An ordered monolayer of the alkyne C6H10 (R-C≡CH → RCC* + ½ H2, R = butyl) on adsorbate-free Au(111) surface (4.58 molecules per nm², 1 per cell) was studied in r2SCAN+rVV10 on rev-vdW-DF2 geometries (remark: this kind of calculation missed its lab check; such changes were mostly too negative; without the herringbone reconstruction), where its work function shift ΔΦ on coating equals -2.14 eV.

Within ωB97M-V/SMD//B3LYP-D4, the third transition state in the aqueous cleavage of the Si-Si bond of SiF2-Si on an edge of a ten-atom cage cut from silicon and capped with H, as on a (100) face (a cluster model of silicon) by OH⁻ with N(CH3)4⁺ (3 further explicit waters, etchant at 1 mol/L, its parts already together, associative path; at this point: H transfer) is found to have an IAO partial charge of the central Si of 1.64 e and a charge of the departing Si atom in the intrinsic atomic orbital basis of -0.26 e.

Within r²SCAN, nitrogen substituting for oxygen near the interface of amorphous Al2O3 on amorphous InGaZn4O7 (0.0 Å into the amorphous Al2O3 from interface 1, at a site bonded to 2 Al + 2 Zn) (remark: one site in one model; shallow levels aren't counted; includes a wider rearrangement of the stack) is found to have a stable defect charge at EF − EV = 0, with EV that of a-InGaZn4O7 of 2 e and a stable charge q with the Fermi energy at the amorphous InGaZn4O7 conduction-band edge of -1 e.

Within r2SCAN on r2SCAN+rVV10 geometries, a C atom (in CHO2Ru; bonded to H and 2 O) of the adsorbed product of the step O-Ru(C5H5)* + HCOOH → O-Ru(O2CH)* + CpH (earlier: RuCp2 binds at O-H and loses Cp as CpH) on α-cristobalite SiO2(101) with 4.9 single silanols per nm² (coverage 0.61 per nm²) (remark: the product may have lower forms) is found to have a net Bader charge of the carbon atom in the ground state of 1.61 e and a local spin magnetic moment on C in the ground state of 0.00 Bohr magnetons.

Within r2SCAN+rVV10//rev-vdW-DF2, the dissociation of adsorbed Ta(CH3)(NH3)Cl2 to adsorbed Ta(NH3)Cl2 and CH3 on N-terminated ε-TaN(10-11) (remark: this method puts whole depositions too far uphill) is found to have a reaction energy relative to isolated adsorbed species, without coadsorbate interactions of -0.30 eV.

The titanium-vacancy pair (TiHf–VO) in tetragonal HfSiO4 (I41/amd, No. 141) (charge -2, spin 1, about Cs symmetry, nucleus: O with 1 Si at 1.58 Å and 1 Hf at 1.99 Å, 2.89 Å from the atom with the most spin) was studied in HSE06, where its oxygen-17 hyperfine interaction tensor eigenvalue closest to zero equals -3.22 MHz, its principal component of A(¹⁷O) with the second-largest magnitude equals -3.30 MHz, its ¹⁷O A-tensor eigenvalue of largest magnitude equals -5.84 MHz and its core contribution to the ¹⁷O Fermi contact term equals 0.39 MHz.

gaseous CoCp(C2Me2) (name: (2-butyne)(cyclopentadienyl)cobalt) was studied in G0W0@ωB97X-D3(BJ)//ωB97X-D3(BJ) (remark: not checked against measurements; a ground state's spin is unsure), where its ionisation energy of occupied level 19, counted from the highest, degenerate levels grouped equals 13.2 eV, its ionisation energy of occupied level 20, counted from the highest, degenerate levels grouped equals 13.3 eV, its ionisation energy of occupied level 21, counted from the highest, degenerate levels grouped equals 13.4 eV, its ionisation energy of occupied level 22, counted from the highest, degenerate levels grouped equals 13.4 eV, its ionisation energy of occupied level 23, counted from the highest, degenerate levels grouped equals 14.5 eV and its ionisation energy of occupied level 24, counted from the highest, degenerate levels grouped equals 14.8 eV.

The sulfur-tellurium pair (SSi–TeSi) in Si (charge +1, spin 1/2, about Cs symmetry, nucleus: Si with 4 Si at 2.35 to 2.36 Å, 3.87 Å from the atom with the most spin) was studied in r2SCAN on HSE06 geometries (remark: probably depends on the cell's size; sensitive to the k-mesh; the isotropic part lacks core polarization), where its isotropic hyperfine constant a(²⁹Si) equals -17.4 MHz and its ²⁹Si dipolar hyperfine coupling T (A∥ = a_iso + 2T) equals -0.72 MHz.

Within LAK on r2SCAN geometries, an In atom (bonded to 5 O at 2.04 to 2.47 Å) in amorphous indium zinc oxide with an atomic In:Zn ratio of 1:2 (defect-free, quenched sample 4) (remark: such values missed their lab check, which had only other elements; a learned potential made the glass) is found to have a ¹¹⁵In nuclear quadrupole coupling constant (C_Q) of 187 MHz.

Within a mean-field microkinetic model on optB88-vdW//rev-vdW-DF2 (worse than guessing on published processes), Mo thermal ALD on Mo(110) with a Mo(toluene)2–N2H4 pulse sequence (doses: 10 Pa for 2 s then 100 Pa for 10 s, with 5 s purges) (remark: this model missed its lab check; the model has no sink for the precursor's carbon, so any that stays limits growth; saturation is unsure, as dense layers rebuild the surface; no growth of Mo, with solid C favoured; that may be false, as this functional puts deposition too far uphill) is found to have a net Mo GPC at 400 °C of 0.086 atoms/nm².

Within r²SCAN, an O atom (bonded to 1 In, 1 Ga and 1 Zn; 3.08 Å from the defect) at interstitial H (charge -1; as a hydroxyl; nearest metals Zn at 2.4 Å, Zn at 2.4 Å, Zn at 2.4 Å, Ga at 2.6 Å and In at 2.7 Å) in amorphous In-Ga-Zn oxide (In:Ga:Zn = 1:3:2) (remark: such values missed their lab check; a learned potential made the glass; metals trap two of the electrons, and in HSE06 such forms are almost never as stable as charge +1; includes a lasting rearrangement of the glass) is found to have an oxygen-17 quadrupolar coupling C_Q of 4.43 MHz and a ηQ of 0.69.

cubic NaCl (Fm-3m, No. 225) (in tension along [100], other stresses relaxed) was studied in r²SCAN (remark: past the first instability in r2SCAN), where its true tensile stress at 10.6% strain equals 3.00 GPa, its true tensile stress at 11.2% strain equals 3.06 GPa, its true tensile stress at 11.9% strain equals 3.11 GPa, its true tensile stress at 12.5% strain equals 3.15 GPa, its true tensile stress at 13.1% strain equals 3.19 GPa and its true tensile stress at 13.8% strain equals 3.19 GPa.

Within LAK on r2SCAN geometries, the Ia-3 phase of In2O3 with molybdenum incorporated at 1.56% of its indium sites (4.8×10²⁰ dopants per cm³) (periodic array of neutral dopants, site beside 6 O, at the undoped r2SCAN lattice, site symmetry -3, no spin-orbit coupling) (remark: the same calculation in HSE06 missed its lab check; another form is close in energy, and other methods may prefer it; dopant states pin the Fermi level, so the carrier count is an estimate) is found to have a Fermi level relative to the valence band maximum of 2.368 eV and a blue shift of the absorption edge of 0.448 eV.

Within HSE06, oxygen vacancy with 2 incorporated hydrogen atoms near the interface of amorphous La2O3 on amorphous SiO2 (0.5 Å into the amorphous La2O3 from interface 1) (remark: one site in one model) is found to have a net spin polarization N↑ − N↓ in charge state +2 of 0.00 Bohr magnetons.

Within r²SCAN, an extra Ir atom in amorphous Sc2O3 (charge +1, mean over cells) (remark: not checked against measurements; a learned potential made the glass; a saddle is unconfirmed; a lower path may be missing) is found to have a migration barrier over 10 Å from the lowest-energy site of 3.60 eV.

Within harmonic transition-state theory on rev-vdW-DF2, the conversion of adsorbed N2O to adsorbed N2 plus adsorbed oxygen on Ru(0001) covered beforehand by 1.3 DMBD per nm² (1.59 nm² cell, dmbd: 2,3-dimethylbutadiene) (remark: this method missed its lab check on clean surfaces' barriers) is found to have a log10(kf/s⁻¹) at 200 °C of 11.7, a log10(kf/s⁻¹) at 300 °C of 12.0, a log10(kf/s⁻¹) at 400 °C of 12.2, a 300 °C reverse rate constant per site at unit coverages, log10(k/s⁻¹) of -13.5 and a common logarithm of the reaction probability per surface collision from the gas phase at 300 °C, layer blocking not included of 0.0.